First-principles data

When Pd3In2Bi2 in R-3m is calculated with r²SCAN+rVV10, the Pd–In nearest-neighbor distance is 2.74 angstrom and the Pd–Bi nearest-neighbor distance is 2.89 angstrom.
We ran DFT (r2SCAN) on FrSbO(OH)4 in No. 2 and found that its average partial charge on francium by Bader partitioning is 0.91 e, its average partial charge on antimony by Bader partitioning is 3.07 e, its average partial charge on oxygen by Bader partitioning is -1.29 e and its average partial charge on hydrogen by Bader partitioning is 0.61 e.
We ran DFT (r2SCAN) on the sodium nickel manganese sulfide Na3NiMn3S8 in No. 166 and found that its Drude plasma energy ħΩ_p is 1.92 eV, its rms Fermi velocity ⟨v_F²⟩^(1/2) is 2.64 ×10⁵ m/s, its electrical resistivity times electron MFP is 39.3 ×10⁻¹⁶ Ω m², its ω_p,min is 0.92 eV, its largest principal plasma frequency is 2.26 eV and its ρλ along the most favorable axis is 29.4 ×10⁻¹⁶ Ω m².
When intermetallic Mn2CuZn6 in No. 191 is calculated with DFT (r2SCAN), the magnitude of C_Q(Cu) is 7.92 MHz, the highest zero-field quadrupole resonance frequency of the Cu nuclei is 3.96 MHz, the zinc electric field gradient (V_zz) is 4.27 ×10²¹ V/m², the electric field gradient asymmetry η at the zinc nucleus is 0.75, the magnitude of C_Q(Zn) is 12.6 MHz and the highest zero-field quadrupole resonance frequency of the Zn nuclei is 3.47 MHz.
When the silver manganese oxide AgMn4O8 in No. 12 is calculated with r²SCAN+U, the Mn–O nearest-neighbor distance is 1.89 angstrom and the Ag–O nearest-neighbor distance is 2.40 angstrom.
We ran DFT (r2SCAN) on intermetallic Hf2VPt9 in No. 123 and found that its vanadium electric field gradient (V_zz) is 0.79 ×10²¹ V/m², its electric field gradient asymmetry η at the vanadium nucleus is 0.00, its magnitude of C_Q(V) is 0.995 MHz and its highest zero-field quadrupole resonance frequency of the V nuclei is 0.213 MHz.
When ordered Rb0.5Na0.5At in No. 166 is calculated with r²SCAN+rVV10, the valence-band separation E_v1 − E_v2 is 0.00 eV.
We ran DFT (r2SCAN) on intermetallic Ca4LaAu5 in No. 123 and found that its second-order elastic constant C11 is 80.8 GPa, its second-order elastic constant C12 is 45.6 GPa, its second-order elastic constant C13 is 43.0 GPa, its second-order elastic constant C33 is 86.5 GPa, its second-order elastic constant C44 is 23.3 GPa and its second-order elastic constant C66 is 23.9 GPa.
When intermetallic Zr6NbRh2 in No. 12 is calculated with DFT (r2SCAN), the second-order elastic constant C46 is 9.3 GPa.
We ran r²SCAN+rVV10 on C5H6IN3O2 in No. 19 and found that its average partial charge on carbon by Bader partitioning is 0.43 e, its average partial charge on hydrogen by Bader partitioning is 0.31 e, its average partial charge on oxygen by Bader partitioning is -0.51 e, its average partial charge on nitrogen by Bader partitioning is -0.77 e and its average partial charge on iodine by Bader partitioning is -0.70 e.
We ran DFT (r2SCAN) on intermetallic Ta6CoRu5 in No. 12 and found that its max. atomic-sphere spin moment m_s is 1.58 μ_B.
When BaAgP in P-6m2 is calculated with r²SCAN+rVV10, the m_h* (ab plane) is 0.18 m0 and the effective mass of holes in the c direction is 1.1 m0.
We ran DFT (r2SCAN) on intermetallic TbGa3 in No. 221 and found that its bulk modulus is 74 GPa.
When C11H19Cl4N3O2Sn in No. 2 is calculated with r²SCAN+rVV10, the number of electrons in occupied 2p states per N atom is 3.5, the mean energy of the filled nitrogen 2p states measured from the valence band edge is -5.01 eV, the number of electrons in occupied 1s states per H atom is 0.7, the mean energy of the filled hydrogen 1s states measured from the valence band edge is -4.37 eV, the number of electrons in occupied 5s states per Sn atom is 1.0 and the mean energy of the filled tin 5s states measured from the valence band edge is -7.74 eV.
We ran DFT (r2SCAN) on the lanthanum palladium germanide La4Pd12Ge in No. 229 and found that its lanthanum electric field gradient (V_zz) is -3.26 ×10²¹ V/m², its electric field gradient asymmetry η at the lanthanum nucleus is 0.00, its magnitude of C_Q(La) is 16.2 MHz, its highest zero-field quadrupole resonance frequency of the La nuclei is 3.48 MHz and its germanium electric field gradient (V_zz) is 0.00 ×10²¹ V/m².
We ran hybrid DFT (HSE06) on the molybdenum oxide Mo5O14 in No. 2 and found that its computed E_g^dir is 0.49 eV.